First-principles data

1. Fe2Co13 (space group No. 2): r²SCAN energy of formation 0.00 eV/atom
2. MgVO3 (space group No. 62): r2SCAN+U energy of formation -2.67 eV/atom
3. K2Ga2Sb2O7 (space group No. 164): r²SCAN energy of formation -1.85 eV/atom
4. Pb4SnSe5 (space group No. 166): r2SCAN+rVV10 energy of formation -0.62 eV/atom
5. BaSiO3 (space group P212121): r²SCAN energy of formation -3.23 eV/atom; vs experiment: formation enthalpy -1618 kJ/mol, or -3.3539 eV/atom (298 K)
6. Ba2CaB6O12 (space group No. 148): r2SCAN+rVV10 energy of formation -2.96 eV/atom
7. BaMn2Ru4O11 (space group No. 15): r²SCAN energy of formation -1.65 eV/atom
8. NaLaRuH6 (space group No. 216): r²SCAN energy of formation -0.60 eV/atom